First-principles data

CdSe (space group F-43m), under [100] uniaxial tensile stress by DFT (r2SCAN) (remark: past the first instability in r2SCAN) => distance between the Cd-Se neighbours that the load stretches most (at 27.5% tensile strain) 2.774 Å, distance between the Cd-Se neighbours that the load stretches most (at 30% tensile strain) 2.793 Å, distance between the Cd-Se neighbours that the load stretches most (at 32.5% tensile strain) 2.814 Å, distance between the Cd-Se neighbours that the load stretches most (at 35% tensile strain) 2.835 Å, distance between the Cd-Se neighbours that the load stretches most (at 37.5% tensile strain) 2.857 Å, distance between the Cd-Se neighbours that the load stretches most (at 40% tensile strain) 2.880 Å